First-principles data

Task: estimate the PET-OMat-S (machine-learned potential) result for Zn2Cd3MgSe6 (P3m1, No. 156) (+2.4% biaxial strain in the (11-20) plane, other dimensions held).
Answer: energy relative to the unstrained structure 10.13 meV/atom and average in-plane normal stress (+ tensile, − compressive) 2.348 GPa

Q: What does PET-OMat-S (machine-learned potential) give for L12 GaFe3 (-2% biaxial strain in the (001) plane)?
A: The energy relative to the unstrained structure is 3.790 meV/atom and the average in-plane normal stress (+ tensile, − compressive) is -2.885 GPa.

Task: estimate the GFN1-xTB (tight binding) result for GaAl4P5 (I-4) (-0.8% biaxial strain in the (001) plane).
Answer: energy relative to the unstrained structure 0.907 meV/atom and average in-plane normal stress (+ tensile, − compressive) -0.859 GPa

Task: estimate the r²SCAN result for gold(I) chloride (I41/amd, No. 141) (+1.5% biaxial strain in the (001) plane).
Answer: energy relative to the unstrained structure 0.632 meV/atom and average in-plane normal stress (+ tensile, − compressive) 0.348 GPa

Q: What does LDA give for SrPdF6 (Fm-3m) (+3% biaxial strain in the (001) plane, other dimensions held)?
A: The energy relative to the unstrained structure is 14.00 meV/atom and the average in-plane normal stress (+ tensile, − compressive) is 3.950 GPa.

Q: What does PET-OMat-S+D3(BJ) (machine-learned potential) give for zirconium diselenide (R-3m, No. 166) (+1.5% biaxial strain in the (0001) plane, other dimensions held)?
A: The energy relative to the unstrained structure is 4.369 meV/atom and the average in-plane normal stress (+ tensile, − compressive) is 1.822 GPa.

Q: What does PET-MAD-S 1.6 (machine-learned potential) give for TiRh3 (Pm-3m) (+1.5% uniaxial strain along [111])?
A: The energy relative to the unstrained structure is 3.726 meV/atom and the applied uniaxial stress (σ > 0 for tension) is 5.601 GPa.

Task: estimate the mBEEF result for CdSrCs2Cl6 (Fm-3m, No. 225) (-0.8% biaxial strain in the (110) plane).
Answer: energy relative to the unstrained structure 0.915 meV/atom and average in-plane normal stress (+ tensile, − compressive) -0.375 GPa

Q: What does GGA-PBEsol give for MgCdHg4Te6 (P3m1) (+1.5% biaxial strain in the (0001) plane)?
A: The energy relative to the unstrained structure is 3.387 meV/atom and the average in-plane normal stress (+ tensile, − compressive) is 1.018 GPa.

Q: What does PET-OMAD-S (machine-learned potential) give for Al2PSb (P3m1) (+3% biaxial strain in the (0001) plane)?
A: The energy relative to the unstrained structure is 16.64 meV/atom and the average in-plane normal stress (+ tensile, − compressive) is 3.566 GPa.

Q: What does GGA-PBEsol give for WYN3 (R3c, No. 161) (-3% uniaxial strain along [11-20])?
A: The energy relative to the unstrained structure is 6.889 meV/atom and the applied uniaxial stress (σ > 0 for tension) is -6.396 GPa.

Task: estimate the MS1 result for ScCo2Sn (Fm-3m) (+3% biaxial strain in the (001) plane) (remark: doubtful).
Answer: energy relative to the unstrained structure 16.52 meV/atom and average in-plane normal stress (+ tensile, − compressive) 5.313 GPa

Task: estimate the r2SCAN+rVV10 result for wurtzite BeO (P63mc) (+3.6% shear strain between [11-20] and [0001]).
Answer: energy relative to the unstrained structure 4.066 meV/atom and shear component of the stress tensor 5.264 GPa

Q: What does GGA-PBEsol give for SnMoO4 (P213, No. 198) (+3% biaxial strain in the (001) plane)?
A: The energy relative to the unstrained structure is 3.172 meV/atom and the average in-plane normal stress (+ tensile, − compressive) is 0.908 GPa.

Task: estimate the r2SCAN+SOC result for BiRb2CsF6 (R3, No. 146) (+1% biaxial strain in the (0001) plane, other dimensions held).
Answer: energy relative to the unstrained structure 1.056 meV/atom and average in-plane normal stress (+ tensile, − compressive) 0.702 GPa

Q: What does r²SCAN give for tetragonal silver indium sulfide (-4.5% biaxial strain in the (001) plane, other dimensions held)?
A: The energy relative to the unstrained structure is 44.22 meV/atom and the average in-plane normal stress (+ tensile, − compressive) is -7.026 GPa.

Task: estimate the PET-OMat-S+D3(BJ) (machine-learned potential) result for orthorhombic indium vanadate (+1.6% uniaxial strain along [100], other dimensions held).
Answer: energy relative to the unstrained structure 2.110 meV/atom and applied uniaxial stress (σ > 0 for tension) 3.068 GPa

Task: estimate the r2SCAN-L result for Cu2SiS3 (Cmc21, No. 36) (+2.25% biaxial strain in the (010) plane, other dimensions held).
Answer: energy relative to the unstrained structure 9.778 meV/atom and average in-plane normal stress (+ tensile, − compressive) 3.946 GPa

Task: estimate the rigid-ion Morse (force field) result for post-perovskite magnesium metasilicate (+1% uniaxial strain along [010]).
Answer: energy relative to the unstrained structure 0.932 meV/atom and applied uniaxial stress (σ > 0 for tension) 3.401 GPa

Task: estimate the Stillinger-Weber (force field) result for silicon-III (+1.2% uniaxial strain along [111]).
Answer: energy relative to the unstrained structure -0.512 meV/atom and applied uniaxial stress (σ > 0 for tension) -0.689 GPa

Task: estimate the non-SCC DFTB (tight binding) result for low cristobalite (silica) (+2% biaxial strain in the (110) plane, other dimensions held).
Answer: energy relative to the unstrained structure 1.495 meV/atom and average in-plane normal stress (+ tensile, − compressive) 0.880 GPa

Task: estimate the PET-OMat-S (machine-learned potential) result for RuTi2Si2 (Immm, No. 71) (+1.6% biaxial strain in the (001) plane, other dimensions held).
Answer: energy relative to the unstrained structure 10.73 meV/atom and average in-plane normal stress (+ tensile, − compressive) 6.854 GPa

Task: estimate the r²SCAN result for GaCu2BTe4 (I-4, No. 82) (+1% uniaxial strain along [100], other dimensions held).
Answer: energy relative to the unstrained structure 0.732 meV/atom and applied uniaxial stress (σ > 0 for tension) 0.943 GPa

Q: What does HSEsol+SOC give for Pb5Sn3Rh4 (P-43m, No. 215) (+2.4% uniaxial strain along [110], other dimensions held)?
A: The energy relative to the unstrained structure is 6.154 meV/atom and the applied uniaxial stress (σ > 0 for tension) is 3.472 GPa.

Q: What does r2SCAN+D3(BJ) give for MoW3S5Se3 (P3m1, No. 156) (+1.6% uniaxial strain along [11-20], other dimensions held)?
A: The energy relative to the unstrained structure is 3.342 meV/atom and the applied uniaxial stress (σ > 0 for tension) is 3.478 GPa.

Task: estimate the MACE-MPA-0 (machine-learned potential) result for AgSeO3 (P21/m, No. 11) (+3% biaxial strain in the (001) plane).
Answer: energy relative to the unstrained structure 6.972 meV/atom and average in-plane normal stress (+ tensile, − compressive) 2.555 GPa

Q: What does GGA-PBEsol give for CuLaMgP2 (P3m1, No. 156) (-0.8% biaxial strain in the (11-20) plane)?
A: The energy relative to the unstrained structure is 1.322 meV/atom and the average in-plane normal stress (+ tensile, − compressive) is -1.339 GPa.

Task: estimate the PET-MAD-S 1.6+D3(BJ) (machine-learned potential) result for InAlCl6 (C2) (+1% biaxial strain in the (001) plane, other dimensions held).
Answer: energy relative to the unstrained structure 1.211 meV/atom and average in-plane normal stress (+ tensile, − compressive) 0.786 GPa

Task: estimate the CHGNet 0.3.0 (machine-learned potential) result for Si7C (P-4m2) (+1% biaxial strain in the (001) plane, other dimensions held) (remark: doubtful: it relaxed to a cell whose proportions differ from the given one's by over 8%).
Answer: energy relative to the unstrained structure 1.720 meV/atom and average in-plane normal stress (+ tensile, − compressive) 1.562 GPa

Q: What does r2SCAN+rVV10 give for ScGaAl2N4 (P-42m) (+1% biaxial strain in the (001) plane)?
A: The energy relative to the unstrained structure is 1.436 meV/atom and the average in-plane normal stress (+ tensile, − compressive) is 2.054 GPa.

Q: What does HSEsol+SOC give for PbCdGeO4 (Pmc21, No. 26) (+0.8% biaxial strain in the (100) plane)?
A: The energy relative to the unstrained structure is 0.857 meV/atom and the average in-plane normal stress (+ tensile, − compressive) is 1.257 GPa.

Task: estimate the AM05 result for InGaBP3 (P3m1) (-3% uniaxial strain along [0001]).
Answer: energy relative to the unstrained structure 10.38 meV/atom and applied uniaxial stress (σ > 0 for tension) -5.801 GPa